Computed values

Task: estimate the LAK on r2SCAN geometries result for a Zn atom (bonded to 5 O; to 4 O without the defect; 3.95 Å from the defect) at an O vacancy holding one H (charge -1; as H on metal; the missing O was bonded to 3 In and 1 Ga; nearest metals Ga at 2.0 Å, In at 2.2 Å, In at 2.3 Å, In at 2.7 Å and In at 3.0 Å) in InGaZnO4 in a low-density amorphous state at 5.53 g/cm³ (remark: such values missed their lab check; a learned potential made the glass; metals trap two of the electrons, and in HSE06 such forms are almost never as stable as charge +1; the sign means little, as η is near 1).
Answer: ⁶⁷Zn NMR quadrupolar coupling parameter C_Q 24.5 MHz

Q: What does r2SCAN with semicore states give for a Zn atom (bonded to 4 O at 1.92 to 2.14 Å) in non-crystalline In-Zn oxide of metal composition In:Zn = 1:1 (defect-free, quenched sample 1) (remark: such values missed their lab check; a learned potential made the glass)?
A: The ⁶⁷Zn NMR quadrupolar coupling parameter C_Q is 34.2 MHz.

Q: What does HSE06 on r2SCAN geometries give for a Zn atom (bonded to 4 O; 3.46 Å from the defect) at interstitial H (charge -1; as a hydroxyl; nearest metals Zn at 2.4 Å, Zn at 2.4 Å, In at 2.5 Å, In at 2.6 Å and Zn at 3.4 Å) in non-crystalline In-Zn oxide of metal composition In:Zn = 1:3 (remark: such values missed their lab check; a learned potential made the glass; it may ionize in a larger cell; metals trap two of the electrons, and in HSE06 such forms are almost never as stable as charge +1)?
A: The ⁶⁷Zn NMR quadrupolar coupling parameter C_Q is 27.8 MHz.

Task: estimate the DFT (r2SCAN) result for a Zn atom (bonded to 4 O; 3.99 Å from the defect) at an O vacancy (charge 0; the missing O was bonded to 1 In, 1 Ga and 2 Zn; nearest metals Zn at 1.6 Å, Zn at 1.7 Å, In at 2.1 Å, Ga at 2.9 Å and Ga at 3.7 Å) in amorphous In-Ga-Zn oxide (In:Ga:Zn = 1:1:2) (remark: such values missed their lab check; a learned potential made the glass; includes a lasting rearrangement of the glass).
Answer: ⁶⁷Zn NMR quadrupolar coupling parameter C_Q -32.7 MHz and electric field gradient asymmetry parameter 0.67

Q: What does HSE06 on r2SCAN geometries give for a Zn atom (bonded to 6 O; to 5 O without the defect; 4.00 Å from the defect) at an O vacancy (charge +2; the missing O was bonded to 2 In and 2 Zn; nearest metals Zn at 1.9 Å, In at 2.2 Å, In at 2.3 Å, Zn at 2.6 Å and Ga at 3.2 Å) in amorphous phase of In-Ga-Zn-O with 5:1:6 cation stoichiometry (remark: such values missed their lab check; a learned potential made the glass)?
A: The ⁶⁷Zn NMR quadrupolar coupling parameter C_Q is -23.1 MHz.

Task: estimate the HSE06 on r2SCAN geometries result for a Zn atom (bonded to 4 O; 3.42 Å from the defect) at an O vacancy holding one H (charge +1; as H on metal; the missing O was bonded to 1 Ga and 3 Zn; nearest metals Ga at 1.8 Å, Zn at 1.9 Å, Zn at 2.4 Å, Zn at 3.0 Å and Zn at 3.2 Å) in non-crystalline Ga-Zn oxide of metal composition Ga:Zn = 1:2 (remark: such values missed their lab check; a learned potential made the glass).
Answer: ⁶⁷Zn NMR quadrupolar coupling parameter C_Q 41.4 MHz

Task: estimate the HSE06 on r2SCAN geometries result for a Zn atom (bonded to 4 O; 2.99 Å from the defect) at an O vacancy holding one H (charge -1; as H on metal; the missing O was bonded to 1 In and 3 Zn; nearest metals Zn at 1.8 Å, Zn at 2.2 Å, In at 2.3 Å, Zn at 2.5 Å and Zn at 3.1 Å) in non-crystalline In-Zn oxide of metal composition In:Zn = 1:5 (remark: such values missed their lab check; a learned potential made the glass; it may ionize in a larger cell; metals trap two of the electrons, and in HSE06 such forms are almost never as stable as charge +1).
Answer: ⁶⁷Zn NMR quadrupolar coupling parameter C_Q 25.9 MHz

Q: What does HSE06 on r2SCAN geometries give for a Zn atom (bonded to 4 O; 2.65 Å from the defect) at an O vacancy holding one H (charge -1; as H on metal; the missing O was bonded to 1 Ga and 2 Zn; nearest metals Zn at 1.6 Å, Ga at 1.6 Å, Zn at 2.2 Å, Zn at 2.6 Å and In at 3.3 Å) in amorphous In-Ga-Zn oxide (In:Ga:Zn = 2:1:1) (remark: such values missed their lab check; a learned potential made the glass; the structure isn't a minimum in HSE06; it may ionize in a larger cell; metals trap two of the electrons, and in HSE06 such forms are almost never as stable as charge +1)?
A: The ⁶⁷Zn NMR quadrupolar coupling parameter C_Q is 40.4 MHz.

Task: estimate the LAK on r2SCAN geometries result for a Zn atom (bonded to 6 O at 1.98 to 2.34 Å) in amorphous phase of In-Ga-Zn-O with 3:1:2 cation stoichiometry (defect-free, quenched sample 5) (remark: such values missed their lab check; a learned potential made the glass).
Answer: ⁶⁷Zn NMR quadrupolar coupling parameter C_Q 15.1 MHz

Q: What does DFT (r2SCAN) give for a Zn atom (bonded to 4 O; 3.82 Å from the defect) at interstitial H (charge -1; as H on metal; nearest metals In at 1.8 Å, In at 2.3 Å, In at 2.4 Å, Zn at 2.7 Å and In at 3.4 Å) in amorphous phase of In-Ga-Zn-O with 5:1:3 cation stoichiometry (remark: such values missed their lab check; a learned potential made the glass; usually not the lowest form at this charge; includes a lasting rearrangement of the glass)?
A: The ⁶⁷Zn NMR quadrupolar coupling parameter C_Q is 18.0 MHz and the electric field gradient asymmetry parameter is 0.88.

Q: What does LAK on r2SCAN geometries give for a Zn atom (bonded to 4 O at 1.99 to 2.03 Å) in amorphous phase of In-Ga-Zn-O with 1:4:1 cation stoichiometry (defect-free, quenched sample 2) (remark: such values missed their lab check; a learned potential made the glass)?
A: The ⁶⁷Zn NMR quadrupolar coupling parameter C_Q is 17.9 MHz.

Task: estimate the LAK on r2SCAN geometries result for a Zn atom (bonded to 4 O; 3.37 Å from the defect) at interstitial H (charge +1; as a hydroxyl; nearest metals Zn at 2.5 Å, Zn at 2.5 Å, Zn at 2.5 Å, In at 2.6 Å and In at 2.7 Å) in amorphous phase of In-Ga-Zn-O with 2:1:2 cation stoichiometry (remark: such values missed their lab check; a learned potential made the glass; the structure isn't a minimum in HSE06; the sign means little, as η is near 1).
Answer: ⁶⁷Zn NMR quadrupolar coupling parameter C_Q 17.9 MHz